{"formula": "monoclinic K3Na2NpO6", "sg": "C2/m, #12", "xc": "DFT (r2SCAN)", "average Bader volume of K [Å³]": 18.5, "average Bader volume of Na [Å³]": 8.5, "average Bader volume of Np [Å³]": 13.3, "average Bader volume of O [Å³]": 16.6}